Calculated properties

Q: What does r2SCAN meta-GGA give for PtNiTi₂ (space group Pmmn)?
A: The ρ is 10.06 g/cm^3, the energy relative to the most stable decomposition products is 38 meV atom⁻¹, the cohesive energy is 5.62 eV atom⁻¹ and the electronic DOS g(EF) is 0.76 per eV per atom.

Task: estimate the HSE06+D3 result for Tl3In5(OH)16F8 (space group P-1).
Answer: calculated E_gap with SO coupling 3.26 eV, ρ 5.25 g/cm^3 and energy relative to the most stable decomposition products 11 meV atom⁻¹

Task: estimate the r2SCAN meta-GGA result for PdMgSe(100) surface (space group F-43m).
Answer: specific surface energy 0.49 J/m^2

Task: estimate the r2SCAN meta-GGA result for WTiSc₂N₅H(110) surface (space group P1).
Answer: specific surface energy 1.28 J/m^2

Task: estimate the r2SCAN meta-GGA result for ZnMg₂O₃ (space group P4/mmm).
Answer: atomic volume 9.4 Å^3/atom

Q: What does r2SCAN+rVV10 give for the (010) surface of CdSi2As3I (space group Ama2)?
A: The work function φ is 5.15 eV.

Task: estimate the r2SCAN+U result for Ca3ZnFe12Ti16O48 (space group Cm).
Answer: enthalpy of formation -2.71 eV atom⁻¹

Q: What does r2SCAN meta-GGA give for AlFeMn₂(001) surface (space group Pmma) (slab: large)?
A: The r2SCAN-calculated nitrogen adsorption energy ΔE_N is -1.29 eV, the r2SCAN-calculated oxygen adsorption energy ΔE_O is -1.07 eV and the E_ads(N) − E_ads(O) (r2SCAN) is -0.22 eV.

Task: estimate the RPBE result for Y5GaS4 (space group I4/m).
Answer: N adsorption energy (RPBE) -0.25 eV

Q: What does r2SCAN meta-GGA give for AcN2 (space group P3121)?
A: The magnetic moment is 0.00 μB per atom.

Task: estimate the r2SCAN meta-GGA result for CaAlGeN3 (space group Cc).
Answer: modulus of elasticity in shear 85 GPa and elastic modulus (E) 217 GPa

Task: estimate the r2SCAN meta-GGA result for InPt₄Ge₃ (space group Cmc2₁).
Answer: atomic volume 17.1 Å^3/atom